According to r2SCAN+rVV10 on r2SCAN geometries, cleavage through a sheet of Hf on Ti sites in the (100) plane of TiN (space group Fm-3m) (2.79 Hf per nm² or 1 per 4 primitive cells of the plane, neutral cell, cut between atomic planes 2.12 Å apart, with Ti and N outermost on both sides) (remark: not checked against measurements) has a change in rigid work of separation per Hf atom relative to the pure crystal of -0.42 eV, a peak cohesive stress in unrelaxed cleavage, approximated by the stress at r2SCAN's peak-stress opening of 32.2 GPa and a relative change in maximum cleavage stress with respect to the pristine crystal, estimated at the separation where the r²SCAN traction peaks of -5.3 %.
According to PBEsol ΔSCF on r2SCAN+rVV10 geometries, a C atom (in C4H10O2Sb; bonded to 2 H, O and C; one of 2 alike) of the adsorbed product of the step O-H* + Sb(OEt)3 → O-Sb(OEt)2* + EtOH on hydroxylated alpha-phase Al2O3 (0001) with 15.3 × 10¹⁴ bridging OH groups per cm² (coverage 0.73 per nm²) (remark: not checked against measurements; the product may have lower forms; less sure, as electrons probably drifted into a level that the hole pulls down) has a core-level C 1s binding-energy shift (relative to C bonded to 2 H, O and C in gaseous Sb(OEt)3) of -1.41 eV.